1. SrBiO2Br (Cmcm), point defect La_{Sr}: r²SCAN with HSE06 band edges (remark: further charges may be stable) zero phonon line (hole capture at charge 0) 3.55 eV, relaxation energy (hole capture at charge 0) 1.27 eV, mean phonon energy (hole capture at charge 0) 39 meV, lower bound on the Huang Rhys factor (hole capture at charge 0) 32.8, classical barrier to nonradiative capture (hole capture at charge 0) 1.02 eV, emission peak if radiative (hole capture at charge 0) 2.27 eV
2. kyanite (Al2SiO5) (P-1), (100) face, top layer O (out of AlO), then Al (out of AlO) and O: r2SCAN meta-GGA filled surface states above valence top 0.60 eV, empty surface states below conduction bottom 0.74 eV, tensile surface stress averaged over directions -0.9 N/m
3. K3CeP2S8 (P21/c), (100) surface, ending in P over 2 S, from the bulk band edges: r²SCAN+rVV10 electron affinity 3.8 eV
4. InGaZnO4 (indium gallium zinc oxide) (P2/m), V_{Zn}-Li_{Zn} pair, modeled as an ordered alloy: r2SCAN meta-GGA binding energy (positive if they attract) (Li_Zn(-1) + v_Zn(-1) → Li_Zn–v_Zn(-2)) -0.33 eV, binding energy (positive if they attract) (Li_Zn(-1) + v_Zn(-2) → Li_Zn–v_Zn(-3)) -0.76 eV